Simulation summary

| Compound | Space group | measured | Method | Result |
|---|---|---|---|---|
| Ca3Fe7Si6O24 | C2 | - | derived from displacements and Berry phases for the dielectric response (r2SCAN+U) | mean frequency of the polar vibrations 107 cm⁻¹ |
| ZrTiO4 | I41/a | ZrTiO4 (orthorhombic, Pbcn): density = 5.15 g/cm³ (theoretical density from unit cell) | r2SCAN+rVV10 | density 5.27 g/cm³; energy above competing phases 10 meV/atom; cohesive energy 7.30 eV/atom |
| Pt2Si(001) surface | I4/mmm, no. 139 | - | r²SCAN | surface energy 1.53 J/m² |
| Ca2Hf2N3 | R-3m | - | optB86b-vdW | magnetic moment 0.00 μB per atom |